Simulation summary

compound  system  theory  remark  result
hydroxylated hexagonal La2O3(0001) surface with 10.0 OH/nm²  band of the O-H stretch of weakly hydrogen-bonded OH bonded to two La (mixed with the O-H stretch of OH bonded to three La; one mode per cell), 1.2 nm² per periodic cell  DFT-PBEsol  not checked against measurements; one of several forms of this termination; rough, from few k-points  infrared intensity (per cell, summed over both in-plane directions) 8.2 km/mol
InGaZnO4 (amorphous, surface OH: 6.9 nm⁻²)  band of the bend of OH bonded to Ga and In (mixed with the antisymmetric deformation of SiH3 bonded to O; umbrella of SiH3 bonded to O; the higher in wavenumber of 2 such; one mode per cell) at the reacting site after the step O-H* + SiH3(NiPr2) → O-SiH3* + HNiPr2, 1.2 nm² per periodic cell  r2SCAN+rVV10  not checked against measurements; one small patch, and a learned potential made the glass; the product may have lower forms  infrared intensity (per cell, field normal to the surface) 10 km/mol
2×1-reconstructed (100) face of germanium with one hydrogen atom chemisorbed on every dimer atom  band of the umbrella of CH3 bonded to N (6 modes per cell) at the reacting site after the step Ge-H* + Hf(NMe2)4 → Ge-Hf(NMe2)3* + HNMe2, 1.3 nm² per periodic cell  r2SCAN+rVV10  not checked against measurements; the product may have lower forms  infrared intensity (per cell, field normal to the surface) 7.0 km/mol
hydroxylated monoclinic HfO2(-111), with 2.3 terminal OH and 2.3 bridging OH per nm²  band of the bend of OH bonded to Hf (one mode per cell) at the reacting site before the step OH* + MeSO3H → O3SMe* + H2O, 1.3 nm² cell  r2SCAN+rVV10  not checked against measurements  infrared intensity (per cell, field normal to the surface) 26 km/mol
bare Si0.5Ge0.5(001)-2×1  band of the scissor of AsH2 bonded to Si (one mode per cell) at the reacting site after the step AsH3(g) → AsH2* + H* (at the two atoms of one dimer (bare Si and bare Si)), 2.5 nm² per periodic cell  DFT-PBEsol  not checked against measurements; the product may have lower forms  infrared intensity (per cell, field normal to the surface) 0.8 km/mol
hydroxylated α-cristobalite SiO2(101) (single silanols, 4.9 OH/nm²)  band of the O-H stretch of OH bonded to Si (one mode per cell) at the reacting site before the step O-SiMe3* + SiCl4 → O-SiCl3* + SiMe3Cl (earlier: SiMe3(NMe2) binds at O-H and loses NMe2 as HNMe2), 1.6 nm² per periodic cell  rev-vdW-DF2  not checked against measurements  infrared intensity (per cell, field normal to the surface) 30 km/mol
Si(100)-(2×1), with one NH2 and one H on each dimer, and every NH2 on the same side of the row  band of the symmetric Si-C stretch of CH3 bonded to Si (one mode per cell) at the reacting site after the step N-H* + SiMe3(NMe2) → N-SiMe3* + HNMe2, 1.2 nm² cell  rev-vdW-DF2  not checked against measurements; the product may have lower forms  infrared intensity (per cell, field normal to the surface) 5.9 km/mol
Ru(0001) (clean)  band of the rock of CH3 bonded to N (mixed with the antisymmetric N-C stretch of CH3 bonded to N; the 2nd highest in wavenumber of 3 such; 6 modes per cell) at the reacting site after the step Ti(NMe2)4 → Ti(NMe2)3* + NMe2*, 1.0 nm² per periodic cell  r2SCAN+rVV10  not checked against measurements; the product may have lower forms  infrared intensity (per cell, field normal to the surface) 1.3 km/mol
bare wurtzite ZnO(10-10)  band of the symmetric Hf-O stretch of O bonded to Hf and three Zn (mixed with the Zn-O stretch of O bonded to Hf and three Zn; one mode per cell) at the reacting site after the step HfCl4 → HfCl3* + Cl*, 1.3 nm² cell  rev-vdW-DF2  not checked against measurements; the product may have lower forms  infrared intensity (per cell, field normal to the surface) 47 km/mol
hydroxyl-covered (0001) face of alpha-Al2O3 with 15.3 bridged OH groups/nm²  band of the O-H stretch of hydrogen-bonded OH bonded to two Al (2 modes per cell) at the reacting site before the step O-H* + RuCp2 → O-Ru(C5H5)* + CpH, 1.4 nm² per periodic cell  rev-vdW-DF2  not checked against measurements  infrared intensity (per cell, field normal to the surface) 0.4 km/mol
(0001)-oriented β-Si3N4 with 6.0 NH2 and 6.0 NH surface species per nm²  band of the antisymmetric N-H stretch of NH2 bonded to Si (one mode per cell) at the reacting site after the step N-H* + HfI4 → N-HfI3* + HI, 1.5 nm² per periodic cell  DFT-PBEsol  not checked against measurements; the product may have lower forms  infrared intensity (per cell, field normal to the surface) 2.3 km/mol
Ir(111) (clean)  band of the bend of CH bonded to two C and Ru (mixed with the rock of CH2 bonded to two C; the 4th highest in wavenumber of 5 such; 8 modes per cell) at the reacting site after the step Ru(EtCp)2 → C14H17Ru* + H* (Ru(EtCp)2 dissociates at a C-H bond of an ethyl's CH3), 1.0 nm² per periodic cell  r2SCAN+rVV10  not checked against measurements; the product may have lower forms  infrared intensity (per cell, field normal to the surface) 8.0 km/mol
saturated GaN(10-10) with one Ga–NH2 bond per topmost Ga and one N–H bond per topmost N  band of the rock of CH3 bonded to Si (the 3rd highest in wavenumber of 3 such; one mode per cell) at the reacting site after the step N-H* + SiMe3(NMe2) → N-SiMe3* + HNMe2, 1.0 nm² per periodic cell  DFT-PBEsol  not checked against measurements; another conformer than in r2SCAN+rVV10; the product may have lower forms  infrared intensity (per cell, field normal to the surface) 0.0 km/mol
W(110) (clean)  band of the antisymmetric C-H stretch of CH2 bonded to C and Ru (2 modes per cell) at the reacting site after the step Ru(dmbd)(CO)3 → Ru(dmbd)(CO)2* + CO* (dmbd = 2,3-dimethylbutadiene), 1.1 nm² per periodic cell  r2SCAN+rVV10  not checked against measurements; the product may have lower forms  infrared intensity (per cell, field normal to the surface) 0.4 km/mol
Rh(111) (clean)  band of the symmetric Ti-Cl stretch of Cl bonded to Rh and Ti (one mode per cell) at the reacting site before the step TiCl3* → TiCl2* + Cl* (earlier: TiCl4 dissociates at its bond to Cl), 1.0 nm² per periodic cell  rev-vdW-DF2  not checked against measurements  infrared intensity (per cell, field normal to the surface) 13 km/mol
(111) surface of MgO, hydroxylated with 13.1 bridging OH per nm²  band of the O-H stretch of OH bonded to three Mg (2 modes per cell) at the reacting site after the step O-H* + Hf(NMe2)4 → O-Hf(NMe2)3* + HNMe2, 0.9 nm² per periodic cell  DFT-PBEsol  not checked against measurements; the product may have lower forms  infrared intensity (per cell, field normal to the surface) 8.4 km/mol